{"formula": "ordered Ta₀.₅Nb₀.₅WSe₄", "sg": "No. 187", "xc": "GFN1-xTB (tight binding)", "D(E) averaged from about 0.4 eV below to about 0.4 eV above E_F [states/eV per atom]": 0.523}
{"formula": "MgAgN", "sg": "No. 62", "case": "-1.6% uniaxial strain along [100]", "xc": "PBEsol", "D(E) averaged from about 0.4 eV below to about 0.4 eV above E_F [states/eV per atom]": 0.159, "elastic strain energy [meV per atom]": 0.688, "tension-positive uniaxial stress [GPa]": -1.084}